According to HISS, a (101) slab of Mg5Y (P4/mmm, #123) (slab thickness = 13.3 Å) has an electron work function of 3.52 eV. At the HSE06+D3(BJ) level, a nanosheet of HfVSe3Te (Cm, #8) (1 monolayer) (remark: doubtful) shows an electron work function of 5.76 eV. According to r2SCAN+SOC, a (110) slab of Ba5Ag (P4/mmm, #123) (slab thickness = 8.8 Å) has an electron work function of 2.29 eV. According to HSE03, a (001) slab of CaPdAs2 (Cmcm, #63) (slab thickness = 9.3 Å) has an electron work function of 4.07 eV. According to HSE06, a (10-10) slab of Hf6ZnSn2 (P-62m, #189) (slab thickness = 13.2 Å) has an electron work function of 4.02 eV. At the PBEsol+SOC level, the (100) surface of UNCl (P4/nmm) (3.8 Å film) (remark: doubtful) shows an electron work function of 3.73 eV. At the r2SCAN+D4 level, the (001) surface of Ca3N2 (C2/m) (15.1 Å film) shows an electron work function of 2.53 eV. At the rev-vdW-DF2 level, a (111) slab of L12 AgCu3 (Pm-3m, #221) (slab thickness = 4.3 Å) (remark: doubtful) shows an electron work function of 4.91 eV. At the v2-sregTM level, a (100) film of CaFeC (about 12 Å thick (on the ordered crystal's own axes), with Sr for the outermost Ca) shows an electron work function of 3.02 eV. At the rVV10 level, a nanosheet of HfVS2Se2 (Pm, #6) (2-layer slab) (remark: doubtful) shows an electron work function of 5.81 eV. At the LDA level, a (11-20) slab of NaRhSe2 (R-3m, #166) (slab thickness = 9.4 Å) shows an electron work function of 4.54 eV. According to r²SCAN, a (100) slab of ZrMn2B2 (I4/mmm, #139) (slab thickness = 11.8 Å) has an electron work function of 4.14 eV. According to r²SCAN, a (10-10) film of ScRuIn (about 11 Å thick (on the ordered crystal's own axes), with Ge for the outermost In) has an electron work function of 4.24 eV. At the MS-B86bl level, a (11-20) slab of NbW4Mo (P3m1, #156) (slab thickness = 4.5 Å) shows an electron work function of 4.42 eV. According to LDA, a (110) slab of IrRh4 (I4/m, #87) (slab thickness = 8.5 Å) has an electron work function of 4.70 eV. At the HSEsol level, a film with its surfaces parallel to the (101) planes of CrAl4 (~12 Å slab cut parallel to {215} of the tetragonal parent structure, with Ga occupying the outermost Al sites) (remark: doubtful) shows an electron work function of 4.32 eV. At the r2SCAN+SOC level, a (100) slab of Pd5Se (C2/m, #12) (slab thickness = 7.7 Å) shows an electron work function of 4.91 eV. According to PBEsol, a (100) slab of Pd3Se2 (Cmcm, #63) (slab thickness = 5.4 Å) has an electron work function of 4.89 eV. According to PBEsol, the (010) surface of Hf2N (Pnnm) (5.4 Å film) has an electron work function of 3.68 eV. According to r²SCAN, the (010) surface of Y2PdAuAl4 (Amm2) (6.5 Å film) has an electron work function of 4.08 eV. At the r2SCAN+SOC level, the (110) surface of CaMgYZn (P4mm) (5.0 Å film) shows an electron work function of 3.02 eV. According to PBEsol, a (010) slab of Hf2Ni2AlSb (I-42d, #122) (slab thickness = 10.5 Å) has an electron work function of 4.09 eV. According to HSE06, a film with its surfaces parallel to the (110) planes of Zr3Ti2Zn (≈9 Å thick, Ti → V substitution at the outermost Ti sites) has an electron work function of 3.99 eV. At the PBEsol level, a (100) slab of TiTa (Cmmm, #65) (slab thickness = 9.3 Å) shows an electron work function of 4.68 eV.